{"compound": "Li2MnTi2S6", "space_group": "C2/m, no. 12", "method": "r²SCAN", "energy separation between the spin-up and spin-down valence band maxima [eV]": 0.69, "opposite-spin conduction band edge above the CBM [eV]": 0.14}